First-principles data

When the band of the Ta-O stretch of OH bonded to Ta (one mode per cell) at the reacting site after the step Ta-O-H* + HfCl4 → Ta-O-HfCl3* + HCl (earlier: TaCl5 binds at O-H and loses Cl as HCl, then H2O replaces the grafted group's Cl with OH, releasing HCl (four times)) on Q³ α-cristobalite SiO2(101) surface (4.9 SiOH nm⁻²) (1.6 nm² cell) is calculated with r²SCAN+rVV10 (remark: such values missed their lab check in r2SCAN+rVV10; the product may have lower forms; less sure, as it couples to atoms that were held), the harmonic wavenumber is 760 cm⁻¹.